Crystal & Functional & Remark & Activation barrier with respect to the separately adsorbed reactants [eV] \\
\hline
the reaction C2H2* + O* → CHC* + OH* on Ru(0001) & rev-vdW-DF2 & this method missed its lab check & 1.82 \\